Calculated properties

Compound  Space group  experimental value  Functional  Result
RbYbI3  Pnma  -  HSE  calculated direct gap Eg^dir 3.13 eV
wilkmanite (Ni3Se4)  C2/m  density 6.88 g/cm³ (wilkmanite)  r2SCAN+rVV10  crystallographic density Dx 7.00 g cm⁻³; energy relative to competing phases 34 meV atom⁻¹; atomization energy per atom 3.99 eV atom⁻¹; total DOS at the Fermi energy 0.42 per eV per atom